First-principles data

* TaNi$_{3}$, thin (0001)-oriented layer, ≈13 Å thick, Ni → Fe substitution at the outermost Ni sites: DFT-HSE06 calculated E$_{g}$ 0.00 eV
* Cu$_{3}$V$_{2}$O$_{8}$ (copper(II) orthovanadate), thin (001)-oriented layer, ~12 Å thick: PBEsol+DMFT calculated E$_{g}$ 1.61 eV